Compound  System  Functional  Remark  Initial-state ΔBE(O 1s) vs. the O mean in the defect-free film [eV]  Initial-state chemical shift of the O 1s XPS binding energy from the same atom's defect-free value [eV]
amorphous In-Ga-Zn oxide (In:Ga:Zn = 2:1:3)  O atom (bonded to 1 In and 3 Zn; 3.82 Å from the defect) at interstitial H (charge +1; as a hydroxyl; nearest metals Zn at 2.2 Å, Zn at 2.4 Å, Zn at 2.4 Å, Zn at 2.5 Å and Zn at 3.2 Å)  r2SCAN  not checked against measurements; a learned potential made the glass; includes a lasting rearrangement of the glass; without the cell's charged background, about 0.2 eV higher per unit of positive charge; with the core hole its sign may differ  -0.06  0.06
Ga-Zn-O in the amorphous phase (Ga:Zn at. ratio 1:2)  O atom (bonded to 4 Zn; 3.17 Å from the defect) at an O vacancy (charge +2; the missing O was bonded to 1 Ga and 3 Zn; nearest metals Zn at 2.1 Å, Zn at 2.3 Å, Zn at 2.5 Å, Ga at 3.1 Å and Zn at 3.3 Å)  r2SCAN  not checked against measurements; a learned potential made the glass; includes a lasting rearrangement of the glass; without the cell's charged background, about 0.2 eV higher per unit of positive charge; with the core hole its sign may differ  -0.07  0.53
amorphous In-Ga-Zn-O (In:Ga:Zn = 4:1:1)  O atom (bonded to 1 In, 1 Ga and 1 Zn; 3.16 Å from the defect) at an O vacancy holding one H (charge -1; as H on metal; the missing O was bonded to 2 In, 1 Ga and 1 Zn; nearest metals In at 1.7 Å, Ga at 1.8 Å, Zn at 2.3 Å, In at 2.5 Å and Zn at 3.8 Å)  r2SCAN  not checked against measurements; a learned potential made the glass; metals trap two of the electrons, and in HSE06 such forms are almost never as stable as charge +1; without the cell's charged background, about 0.2 eV higher per unit of positive charge; with the core hole its sign may differ  0.17  0.07
amorphous In-Ga oxide (In:Ga = 2:1)  O atom (bonded to 2 In and 1 Ga; 2.74 Å from the defect) at an O vacancy holding two H (charge 0; as two H on metals; the missing O was bonded to 2 In and 2 Ga; nearest metals In at 1.9 Å, Ga at 2.1 Å, In at 2.1 Å, Ga at 2.9 Å and Ga at 3.4 Å)  r2SCAN  not checked against measurements; a learned potential made the glass; includes a lasting rearrangement of the glass; with the core hole its sign may differ  -0.29  -0.10
amorphous In-Ga-Zn-O (In:Ga:Zn = 2:1:1)  O atom (bonded to 2 In and 1 Ga; 2.62 Å from the defect) at an O vacancy with one H 2.3 Å away (charge -1; as H on metal; the missing O was bonded to 1 In and 2 Ga; the metals nearest to the vacant site are Ga at 1.7 Å, In at 1.7 Å, Ga at 2.2 Å, Zn at 3.2 Å and In at 3.2 Å)  r2SCAN  not checked against measurements; a learned potential made the glass; it may ionize in a larger cell; metals trap two of the electrons, and in HSE06 such forms are almost never as stable as charge +1; without the cell's charged background, about 0.2 eV higher per unit of positive charge; with the core hole its sign may differ  -0.12  -0.04
amorphous Ga-Zn oxide (Ga:Zn = 1:1)  O atom (bonded to 2 Ga and 1 Zn; 3.54 Å from the defect) at interstitial H (charge +1; as a hydroxyl; nearest metals Ga at 2.4 Å, Ga at 2.4 Å, Zn at 2.5 Å, Zn at 2.6 Å and Zn at 2.9 Å)  r2SCAN  not checked against measurements; a learned potential made the glass; without the cell's charged background, about 0.2 eV higher per unit of positive charge; with the core hole its sign may differ  -0.19  0.10
amorphous Ga₂O₃ (a-Ga₂O₃)  O atom (bonded to 3 Ga; 3.43 Å from the defect) at an O vacancy holding two H (charge +2; as one H on metal and a hydroxyl; the missing O was bonded to 3 Ga; nearest metals Ga at 1.9 Å, Ga at 2.3 Å, Ga at 2.5 Å, Ga at 2.7 Å and Ga at 2.9 Å)  r2SCAN  not checked against measurements; a learned potential made the glass; without the cell's charged background, about 0.2 eV higher per unit of positive charge; with the core hole its sign may differ  0.59  0.46
amorphous In-Ga-Zn-O (In:Ga:Zn = 1:4:1)  O atom (bonded to 3 Ga; 2.85 Å from the defect) at an O vacancy holding one H (charge -1; as H on metal; the missing O was bonded to 2 Ga and 1 Zn; nearest metals Ga at 1.3 Å, Ga at 1.7 Å, Zn at 2.1 Å, Ga at 3.0 Å and Ga at 3.5 Å)  r2SCAN  not checked against measurements; a learned potential made the glass; metals trap two of the electrons, and in HSE06 such forms are almost never as stable as charge +1; without the cell's charged background, about 0.2 eV higher per unit of positive charge; with the core hole its sign may differ  0.38  -0.06